[a mean-field microkinetic model on RPBE//rev-vdW-DF2 (worse than guessing on published processes)] thermal ALD of Mo on Mo(110) from Mo((CH3)3CN)2Cl2, then O2, then NH3, doses: 10 Pa for 2 s then 100 Pa for 10 s then 100 Pa for 10 s, with 5 s purges (remark: this model missed its lab check; the model has no sink for the precursor's carbon, so any that stays limits growth; saturation is unsure, as dense layers rebuild the surface; no growth of Mo, with solid Mo4O11 favoured; that may be false, as this functional puts deposition too far uphill): net Mo growth per cycle (100 °C) = 0.00 atoms/nm², net Mo growth per cycle (200 °C) = 0.00 atoms/nm², net Mo growth per cycle (300 °C) = 0.00 atoms/nm², net Mo growth per cycle (400 °C) = 0.00 atoms/nm²